Computed values

CdPbTeO6 in P312, on the lattice of MnPbTeO6 by DFT-PBEsol -> density of electronic states g(E) within roughly 0.2 eV on either side of the Fermi level 0.456 states/eV per atom
Ni4LaMg in F-43m, -1.5% biaxial strain in the (001) plane by DFT-r2SCAN -> density of electronic states g(E) within roughly 0.2 eV on either side of the Fermi level 0.900 states/eV per atom, strain energy 3.466 meV per atom, mean in-plane stress σ∥ (positive = tensile) -2.408 GPa
Ni3Te4 in R-3m, at 15 GPa by r²SCAN-L -> density of electronic states g(E) within roughly 0.2 eV on either side of the Fermi level 0.636 states/eV per atom
Al3NiRhPt in P4mm by DFT-r2SCAN -> density of electronic states g(E) within roughly 0.2 eV on either side of the Fermi level 0.340 states/eV per atom